Computed values

TaC (tantalum carbide) (Fm-3m, #225), freestanding (100) thin film (t = 0.67 nm), thickness of 3 atomic planes | r²SCAN (remark: this method missed its lab check on elements' work functions) | electron work function: 3.41 eV
InP (indium phosphide), Be on the In site, lowest-energy configuration for each charge state | HSE | trace of the relaxation volume tensor for q = -1, EF at the VBM: -25.6 Å^3 | charge-state -1 relaxation volume, Fermi level pinned to the conduction band edge: -39.7 Å^3 | formation energy shift per percent of tensile biaxial (001) strain, q = -1, at EF = EV: 103 meV/% | strain derivative of the defect formation energy under uniaxial tension along [110], charge state -1, Fermi level at the VBM: 51 meV/%
zinc-blende Si0.5Ge0.5, Au on the Si site, an ordered alloy, charge 0, spin 1/2, about Cs symmetry, nucleus: Si with 4 Ge at 2.40 to 2.42 Å, 4.5 Å from the atom with the most spin, mean of 2 alike | PBEsol on HSE06 geometries (remark: not the lowest state that a search found; the ground state is unsure; sensitive to the k-mesh; the isotropic part lacks core polarization) | A_iso(²⁹Si): -8.44 MHz | anisotropic ²⁹Si hyperfine constant b (A∥ = a + 2b): -1.96 MHz
GaN (gallium nitride), Mn–Al complex (Mn_{Ga}–Al_{Ga}), charge 0, spin 2, about Cs symmetry, nucleus: Ga with 4 N at 1.94 to 1.95 Å, 3.2 Å from the atom with the most spin, mean of 2 alike | DD-PBE0 on HSE06 geometries (remark: the sign means little, as η is near 1) | ⁶⁹Ga quadrupole coupling constant: -3.18 MHz
reaction HfCp2(NH)Cl2* → Hf(HCl)Cp2NCl* on Hf/N-terminated HfN(100) | harmonic transition-state theory on rev-vdW-DF2 (remark: this method missed its lab check on barriers; the path's real top is probably higher; probably too high; only an estimate, as no saddle converged) | base-10 logarithm of the forward reaction rate constant in s⁻¹ at 200 °C: -18.0 | base-10 logarithm of the forward reaction rate constant in s⁻¹ at 300 °C: -12.3 | base-10 logarithm of the forward reaction rate constant in s⁻¹ at 400 °C: -8.3 | lg(k_rev/s⁻¹) at 300 °C: 8.5
interstitial H near the amorphous SiO2/β-Ga2O3(010) interface, depth of 3.4 Å in amorphous SiO2 from interface 1, 1 O neighbor(s) in charge state +1, 1 Si neighbor(s) in charge state -1 | r²SCAN (remark: one site in one model; shallow levels aren't counted; its depth differs with its charge) | stable charge across the gap of β-Ga2O3: 1 e
gallium zinc oxide (amorphous, 5 Ga per 1 Zn), Ga atom (with a share of the trapped electrons; neighbours O at 1.86, 1.93 and 1.93 Å; nearest metal Ga at 2.46 Å; 1.7 Å from the defect) at an O vacancy with one H 2.1 Å away (charge -1; as H on metal; the missing O was bonded to 3 Ga; the metals nearest to the vacant site are Ga at 1.5 Å, Ga at 1.7 Å, Ga at 2.5 Å, Ga at 3.5 Å and Zn at 3.5 Å) | r²SCAN (remark: a learned potential made the glass; metals trap two of the electrons) | s-electron gain inside the atomic sphere vs. the same atom with no defect: 0.10
Ni3Si (trinickel silicide) (Pm-3m, #221), vacancy-mediated migration of Hf, starting from Hf_Ni + V_Ni, lowest-energy pair with Hf moved to the Si site | r²SCAN | Q_Bader(Hf), lowest-energy state: 1.56 e | magnetic moment of Hf in the lowest-energy state: 0 μB | relaxation volume in the lowest-energy state: 7.5 Å^3 | shortest Hf–Ni interatomic distance in the most stable configuration: 2.43 Å | shortest Hf–Si interatomic distance in the most stable configuration: 2.64 Å
hydroxylated α-Al2O3(0001) surface with 15.3 bridging OH groups per nm², Cl atom (in Cl3W; bonded to W; accepting an H bond from O; one of 3 alike) of the adsorbed product of the step O-H* + O-WCl4* → (O)2WCl3* + HCl (earlier: WCl5 binds at O-H and loses Cl as HCl), coverage 0.73 × 10¹⁴ cm⁻² | PBEsol ΔSCF on r2SCAN+rVV10 geometries (remark: its lab check passed, but had no case like this; the product may have lower forms; less sure, as electrons probably drifted into a level that the hole pulls down) | BE(Cl 2p3/2) relative to E_vac of the surface prior to adsorption (single-line experimental calibration): 202.38 eV
indium zinc oxide (amorphous, 1 In per 5 Zn), Zn atom (bonded to 4 O; 2.41 Å from the defect) at interstitial H (charge -1; as a hydroxyl; nearest metals Zn at 2.4 Å, Zn at 2.6 Å, Zn at 2.7 Å, Zn at 2.9 Å and Zn at 3.0 Å) | LAK on r2SCAN geometries (remark: such values missed their lab check; a learned potential made the glass; it may ionize in a larger cell; metals trap two of the electrons, and in HSE06 such forms are almost never as stable as charge +1) | electric quadrupole interaction constant C_Q(⁶⁷Zn): 16.8 MHz
TiSi2 (Cmcm), C49 structure, axes a < c < b, in shear on (010) along [100], other stresses relaxed | r²SCAN | strain along the plane normal under 1.4% shear: 0.0 % | strain along the plane normal under 3.5% shear: 0.1 % | strain along the plane normal under 7% shear: 0.6 % | strain along the plane normal under 10.5% shear: 1.3 % | strain along the plane normal under 14% shear: 2.3 % | strain along the plane normal under 17.5% shear: 3.5 %
the reaction Al(C2H5)3* + CuI* → Al(C2H5)3I* + Cu* on Al/Cu-terminated η2-CuAl(001) (axes b < c < a) | optB88-vdW//rev-vdW-DF2 (remark: the same calculation in rev-vdW-DF2 missed its lab check; only an estimate, as no saddle converged) | E_act vs. separately adsorbed reactants: 0.52 eV